First-principles data

formula; space group; system; method; remark; result
In2AlSb3; I-4m2; on the lattice of In2GaSb3; DFT-PBEsol; doubtful: a control may not isolate what it is meant to, or may not be quite as described; "mean distance to the closest neighbouring atom 2.747 Å; mean Al-site bond distance (CN = 4) 2.693 Å"
ZrNb4VN6; R3; -; PET-OMat-S (machine-learned potential); -; bulk elastic modulus 297 GPa
LuBr2Cl; P1; -; DD-r²SCANH; -; calculated electronic band gap 6.75 eV
BaTaRuAs2; I-4m2; -; DFT-r2SCAN; -; formation energy -0.79 eV per atom
MgB2C2; Pnnm; at 10 GPa; DFT-PBEsol; -; mean atomic volume 8.5 A^3/atom
Cs2SrSe2O8; R-3m; -; DFT-r2SCAN; -; formation energy -1.68 eV per atom
ordered CaAs0.25P2.75; P1; -2% equibiaxial strain in (100); DFT-PBEsol; -; "E(ε) − E(0) 3.837 meV per atom; average in-plane normal stress (+ tensile, − compressive) -1.515 GPa"
K2Mg2PBi; P4mm; -; DFT-HSE06; -; calculated minimum vertical band gap 1.357 eV